Q: What does r2SCAN ΔSCF on r2SCAN+rVV10 geometries give for a surface Ir atom (bonded to 9 Ir, and to N and Ta of the adsorbate; 0.2 Å above the adsorbate-free surface's top heavy atom) beside intact adsorbed Ta(NMe2)5 on bare Ir(111) (coverage 0.98 per nm²) (remark: its lab check passed, but had no case like this; partly dissociated, with a bond stretched by over 18%)?
A: The core-level Ir 4f7/2 binding energy (from the Fermi level, calibrated to one measured line) is 60.67 eV, the core-level Ir 4f7/2 binding-energy shift (relative to the substrate's own line) is -0.13 eV, the initial-state part of the Ir 4f7/2 shift (relative to the substrate's own line) is -0.29 eV and the final-state (screening) part of the Ir 4f7/2 shift (relative to the substrate's own line) is 0.16 eV.